Calculated properties

NiZn$_3$ in I4/mmm by r2SCAN meta-GGA => resistivity at 300 K 8.9 μΩ cm
Nb$_2$PtSi$_2$ in Immm by HSE06 hybrid DFT => elastic Debye temperature 468.5 K
ScTi$_2$N$_3$ in P$\bar{3}$m1, on the lattice of ScHf2N3 by HISS+SOC => calculated band gap 0.00 eV
BaMnSO in P2$_1$/m, +1% biaxial strain in the (010) plane by HSE06 hybrid DFT => highest zone-centre vibration of the computed cell 646.2 cm⁻¹, largest spin moment on one atom 4.056 μB, energy relative to the unstrained cell 1.784 meV/atom, mean in-plane stress, positive in tension 1.367 GPa